First-principles data

According to r2SCAN meta-GGA, an O atom (bonded to 2 In and 1 Ga; 2.81 Å from the defect) at interstitial H (charge +1; as a hydroxyl; nearest metals Zn at 2.3 Å, Zn at 2.3 Å, Zn at 2.5 Å, In at 2.6 Å and Ga at 2.9 Å) in amorphous InGaZnO4 (remark: not checked against measurements; a learned potential made the glass; without the cell's charged background, about 0.2 eV higher per unit of positive charge; with the core hole its sign may differ) has an initial-state O 1s binding-energy shift (relative to its element's mean in the defect-free film) of -0.42 eV and an initial-state O 1s binding-energy shift (relative to the same atom without the defect) of 0.05 eV.
At the r2SCAN+rVV10 level, a C atom (in C4H8O; bonded to H, O and C, and to O of the surface) of reacted butanal (inserted into a surface Si-O bond) on amorphous SiO2 with 4.1 F per nm² (coverage 0.69 per nm²) (remark: one small patch, and a learned potential made the glass; the surface is metastable, as it has a lower form; other products may be lower) shows a bond length C-H of 1.10 Å, a bond length C-O of 1.41 Å, a bond length C-C of 1.51 Å, a bond length C-O (to the surface) of 1.41 Å and a height above the adsorbate-free surface's top heavy atom of -0.9 Å.
At the RPBE//rev-vdW-DF2 level, the reaction AlH2(hfac)* → AlH2* + hfac* on Ru(0001) (hfac: hexafluoroacetylacetonate) shows an activation barrier from the adsorbed reactant of 1.15 eV and an energy of the transition state relative to the gas-phase reactant of -0.17 eV.
At the DD-r2SCAN level, C on O's site next to interstitial H in monoclinic HfO2 [P21/c] (on the O site with 4 Hf neighbours at a mean 2.20 Å, net spin 1 μB at charge 0 and 0 μB at charge -1, in a metastable form at charge 0) (remark: one charge is never the lowest (negative U); the host also self-traps holes; such values missed their lab check) shows an emission width at 0 K (hole capture at charge -1) of 0.52 eV.
According to r2SCAN meta-GGA, diffusion of the As interstitial or interstitialcy along the Σ13 (510)[001] symmetric tilt grain boundary in diamond-cubic Si (charge state 0) (remark: not checked against measurements) has a segregation energy from the same defect in bulk Si (negative if bound) of -2.24 eV.